Calculated properties

interstitial O near the interface of SiO2 on the polar faces of Al0.25Ga0.75N, 0.5 Å into the amorphous SiO2 from interface 2, the N face, (000-1), of Al0.25Ga0.75N against SiO2, bonded to 1 Ga + 1 Si at charge +2, bonded to 1 Ga + 1 Si at charge -2 by TASK (remark: one site in one model; includes a wider rearrangement of the stack; the defect moves or rebonds away from this site; an unsure charge correction; its depth differs with its charge; the same calculation in HSE06 missed its lab check) → (0/-2) charge transition level above the VBM of Al₀.₂₅Ga₀.₇₅N 1.40 eV
an Al vacancy near the interface of Si3N4 on the polar faces of Al0.25Ga0.75N, 1.4 Å into the Al0.25Ga0.75N from interface 2, the N face, (000-1), of Al0.25Ga0.75N against Si3N4, at a site bonded to 4 N by r2SCAN (remark: one site in one model; includes a wider rearrangement of the stack; the same calculation in HSE06 missed its lab check) → (+3/+1) charge transition level above the VBM of Al₀.₂₅Ga₀.₇₅N 0.69 eV, (+1/-1) charge transition level above the VBM of Al₀.₂₅Ga₀.₇₅N 1.31 eV